HfB2 (hafnium diboride) [P6/mmm], added Si atom, having replaced one B by kick-out, that B pushed off its site | r²SCAN | Si magnetic moment: 0 μB | defect relaxation volume: 21.7 Å^3 | shortest silicon-boron distance: 1.98 Å